Q: What does PBEsol+DMFT give for the strontium calcium copper oxide SrCaCu4O6 (No. 11)?
A: The maximum PM-phase persistent d-shell moment is 0.036 Bohr magnetons and the highest instantaneous on-site magnetic moment of the d electrons is 0.865 Bohr magnetons.

Task: estimate the PBEsol+DMFT result for the gallium cobalt fluoride GaCoF6 (No. 148) (at a pressure of 10 GPa).
Answer: maximum PM-phase persistent d-shell moment 3.807 Bohr magnetons and highest instantaneous on-site magnetic moment of the d electrons 3.829 Bohr magnetons